Calculated properties

At the DFT (r2SCAN) level, Hf2WOs in Fm-3m shows a net spin moment of 0.0 μ_B/atom.
According to DFT (r2SCAN), YHfN2 in Fd-3m, #227 has a calculated density of 9.52 g/cm^3, a formation energy with respect to competing phases of -15 meV per atom, an atomization energy per atom of 6.99 eV per atom and a density of states at the Fermi level of 0.20 per eV per atom.
According to r²SCAN+rVV10, Ba3PdO4 in Pmmm, #47 has a ΔH_f of -2.4 eV per atom.
At the DFT (r2SCAN) level, Re2OsIr in Pmm2 shows an incompressibility of 408 GPa.